First-principles data

At the RPBE ΔSCF on r2SCAN+rVV10 geometries level, a surface Cu atom (bonded to 9 Cu, and to N of the adsorbate; 0.3 Å above the adsorbate-free surface's top heavy atom; Cu-Cu 2.52 to 2.71 Å, Cu-adsorbate N 2.34 Å) beside intact adsorbed W(NtBu)2(NMe2)2 on uncovered (111) face of copper (coverage = 0.67/nm2) (remark: its lab check passed, but had no case like this) shows a BE(Cu 2p3/2) relative to the Fermi edge with single-line experimental calibration of 932.54 eV and a Cu 2p3/2 BE shift from the substrate signal of -0.27 eV.
According to HSE06, Ir on Si's site in zinc-blende SiGe in F-43m (an ordered alloy, charge 0, spin 1/2, about C3v symmetry, nucleus: Ir with 4 Ge at 2.38 to 2.39 Å, part of the defect and with the most spin) (remark: transition-metal guests' couplings missed their lab check; much of the isotropic part may be the PAW potential's error; the PAW potential made test molecules' isotropic parts too large; the orbital term is left out, and may be large; the isotropic part lacks core polarization; in a test radical the isotropic part was over 25% off the all-electron value) has a principal ¹⁹³Ir hyperfine coupling constant (smallest in magnitude) of 36.1 MHz, an iridium-193 hyperfine tensor eigenvalue with the second-largest absolute value of -38.8 MHz and a largest-magnitude principal component of the Ir-193 HFC tensor of -38.8 MHz.
According to HSE06, a carbon interstitial (C_i) in monoclinic zirconia (N↑ − N↓ equivalent to 0 μB at q = +2 and 1 μB at q = +1) (remark: one charge is never the lowest (negative U); such barriers missed their lab check, and real ones can be far lower) has an E_b (Marcus), electron capture, q = +2 of 0.00 eV.
At the r2SCAN on HSE06 geometries level, calcium replacing aluminum next to hafnium replacing aluminum (Ca_Al–Hf_Al) in alpha-alumina in R-3c, no. 167 (charge +1, spin 1/2, about C1 symmetry, nucleus: Hf with 6 O at 2.00 to 2.07 Å, part of the defect, 5.35 Å from the atom with the most spin) shows a site spin magnetisation (Voronoi-cell integration) of 0.000 electrons.
According to B3LYP-D4/C-PCM with no outer waters, the aqueous [Sb(H3SiO4)2(OH)(H2O)] complex (seesaw, singlet, ligand bound by 2 O, protonated at O ×6; ligand, in any protonation state: silicate) has a shortest bond length d(Sb–O) between the Sb centre and the ligand of 2.020 Å, a longest Sb–O ligand donor-atom distance of 2.047 Å, a Sb–OH distance of 2.034 Å and a Sb–O distance to the aqua ligand of 2.630 Å.
According to r2SCAN, a Ga atom (bonded to 4 O; 2.52 Å from the defect) at interstitial H (charge +1; as a hydroxyl; nearest metals Ga at 2.4 Å, Ga at 2.5 Å, Zn at 2.6 Å, Zn at 2.7 Å and Ga at 2.9 Å) in amorphous indium gallium zinc oxide with an atomic ratio of In:Ga:Zn = 1:3:6 (remark: such values missed their lab check; a learned potential made the glass) has a C_Q(⁷¹Ga) of 17.9 MHz and an EFG tensor asymmetry of 0.74.
According to r2SCAN on HSE06 geometries, beryllium replacing gallium next to lithium replacing gallium (Be_Ga–Li_Ga) in β-gallium oxide in C2/m, no. 12 (charge -2, spin 1/2, on the Ga site with 4 O at a mean 1.84 Å and the Ga site with 6 O at a mean 2.00 Å, about C1 symmetry, nucleus: O with 3 Ga at 1.86 to 1.95 Å, 2.67 Å from the atom with the most spin) has a nuclear quadrupole coupling constant of ¹⁷O of 4.70 MHz and a site spin magnetisation (Voronoi-cell integration) of 0.078 electrons.
At the r2SCAN level, rhodium aluminide in Pm-3m, no. 221 (under [100] uniaxial tensile stress) (remark: past the first instability in r2SCAN) shows a transverse strain along [010] at 57.5% tensile strain of -11.3 %, a transverse strain along [010] at 60% tensile strain of -11.5 % and a transverse strain along [010] at 62.5% tensile strain of -11.7 %.